DFT results

Compound & Symmetry & Case & Theory & Remark & A$_{iso}$(⁶⁹Ga) [MHz] & Dipolar hyperfine coupling T(⁶⁹Ga) (A∥ = A$_{iso}$ + 2T) [MHz] \\
\hline
GaN & - & In$_{\mathrm{Ga}}$-B$_{\mathrm{Ga}}$ complex, charge +1, spin 1/2, about C1 symmetry, nucleus: Ga with 4 N at 1.93 to 1.95 Å, 1.93 Å from the atom with the most spin, the lower in isotropic coupling's size of 2 such & PBEsol on HSE06 geometries & the isotropic part lacks core polarization & -77.4 & -1.48 \\
GaAs & - & V$_{\mathrm{Ga}}$-S$_{\mathrm{As}}$ complex, charge 0, spin 1, about Cs symmetry, nucleus: Ga with 4 As at 2.46 to 2.48 Å, 4.5 Å from the atom with the most spin, mean of 2 alike & r2SCAN on HSE06 geometries & the ground state is unsure; the isotropic part lacks core polarization; in a test radical the isotropic part was over 25% off the all-electron value & 15.4 & 4.90 \\
beta-Ga$_{2}$O$_{3}$ & C2/m, monoclinic & Cl$_{\mathrm{O}}$-Ca$_{\mathrm{Ga}}$ complex, charge +1, spin 1/2, on the O site with 3 Ga at a mean 1.91 Å and the Ga site with 6 O at a mean 2.00 Å, about C1 symmetry, nucleus: Ga with 6 O at 1.92 to 2.07 Å, 2.07 Å from the atom with the most spin & r2SCAN on HSE06 geometries & the isotropic part lacks core polarization; in a test radical the isotropic part was over 25% off the all-electron value & -46.4 & -0.68 \\
4H-SiC & P63mc & B on C's site next to Ga on Si's site, 4H polytype, charge -1, spin 1/2, on the hexagonal site of Si and the quasi-cubic site of C, about Cs symmetry, nucleus: Ga with 3 C at 1.98 Å and 1 B at 2.12 Å, part of the defect, 2.12 Å from the atom with the most spin & PBEsol on HSE06 geometries & the isotropic part lacks core polarization & 81.7 & 68.4 \\